Computed values

Crystal; Space group; System; Functional; Remark; Result; experiment
θ-Al2O3; No. 12; (110) facet, film 8.6 angstroms in thickness; PBE; -; calculated smallest valence-to-conduction band gap at the same k-point 3.250 eV; bulk Al2O3 (α, R-3c): band gap 8.7 eV (single crystal)
GaInSe3; No. 160; -; PBE+D4; -; "c13 16.81 GPa; c33 50.62 GPa; c44 10.05 GPa; ν (Hill average) 0.295"; -
Li2O; Fm-3m; (111) surface, 10.5 Å film; RPBE; -; surface formation energy 0.53 J m⁻²; -
2H-WSSe; -; 2D sheet, number of layers: 2; GLLB-SC; doubtful; electron effective mass 0.62 m_e; -